Hg3ZnSTe3 (R3m), +1.2% biaxial strain in the (11-20) plane
functional: HSE
volume per atom: 31.6 A^3/atom

intermetallic YV2Ga2 (I4/mmm), under an applied pressure of 5 GPa
functional: LDA
volume per atom: 15.9 A^3/atom

BiInSe3 (R3m)
functional: r2SCAN+D3(BJ)
volume per atom: 27.2 A^3/atom

PbSnS2 (lead tin sulfide) (Amm2)
functional: rVV10
volume per atom: 26.1 A^3/atom